Simulation summary

With r2SCAN+rVV10//rev-vdW-DF2, we obtain for the reaction Ru(dmbd)(CO)3* → Ru(dmbd)(CO)2* + CO* on Ru(10-15) precovered with 11.8 H per nm² (1.69 nm² cell, dmbd: 2,3-dimethylbutadiene) (remark: the same calculation in rev-vdW-DF2 missed its lab check on clean surfaces' barriers) an apparent activation barrier, referenced to the gas-phase reactant of -3.25 eV. With optB88-vdW//rev-vdW-DF2, we obtain for the reaction SiH3Cl* → SiH2Cl* + H* on Si-terminated TaSi2(10-12) precovered with 6.5 I per nm² (1.53 nm² cell) (remark: the same calculation in rev-vdW-DF2 missed its lab check on clean surfaces' barriers; the barrier may be far too high, as the path may not begin at the reactant's lowest pose; the surface itself rearranges; the layer rearranges into a higher form than its reference, and a lower one may exist; the search may have missed a lower arrangement of the layer; getting through the layer probably has a higher barrier) an apparent activation barrier, referenced to the gas-phase reactant of 0.92 eV.